Formula & Symmetry & Case & Functional & Remark & Result \\
\hline
NiPtO4 & P-3m1 & -2% uniaxial strain along [0001] & r2SCAN+rVV10 & - & lattice parameter a 2.968 Å; length of lattice vector c 24.64 Å; density 8.421 g/cc; average distance from each atom to its closest neighbor 1.958 Å; minimum first-shell distance around Pt 1.999 Å; maximum distance from Pt to its first-shell neighbors 2.000 Å \\
BiKSTe & #160 & R3m ordering, 33% unlike pairs & DD-r2SCANH & doubtful: a label or description may not fit the structure that was computed & calculated E$_{gap}$ 2.17 eV \\
β-magnesium molybdate & - & +3% uniaxial strain parallel to [100] & HSE06 hybrid DFT & - & maximum distance from Mo to its first-shell neighbors 1.844 Å; ⟨ε$_{⊥}$⟩ -0.890 % \\
SrMg5P4 & P-3m1 & - & optB86b-vdW & - & hole eff. mass (directional harmonic avg.) 0.326 m₀ \\